| Crystal | Case | Method | Remark | Result |
|---|---|---|---|---|
| a free-standing (100) film of 6 cation layers cut from polar orthorhombic (Pca21) Hf0.5Zr0.5O2 | polar axis c, Hf and Zr in alternate planes, with 1 × (O replaced by NH) on each face per 26 Å² cell | r²SCAN+rVV10 | the same calculation in HSE06 missed its lab check; sensitive to the arrangement of H; the k-mesh can miss a band edge | ionisation energy (from the bulk band edge, polarization's positive face) 6.72 eV; ionisation energy (from the bulk band edge, polarization's negative face) 6.93 eV |
| a free-standing (011) film of 10 cation layers cut from monoclinic (P21/c) HfO2 | bare | r²SCAN+rVV10 | not checked against measurements; the k-mesh can miss a band edge | ionisation energy (mean of both faces) 6.34 eV; electron affinity (mean of both faces) 1.85 eV; calculated band gap (counting any surface states) 4.50 eV |
| unsupported 6-cation-layer ZrO2 (100) slab cleaved from the tetragonal P42/nmc phase | indexed on a 3.6 × 3.6 × 5.2 Å cell, bare | r²SCAN+rVV10 | not checked against measurements; the film left that phase as it relaxed, and what it became depends on the search; the k-mesh can miss a band edge | ionisation energy (mean of both faces) 6.04 eV; electron affinity (mean of both faces) 2.02 eV; calculated band gap (counting any surface states) 4.02 eV |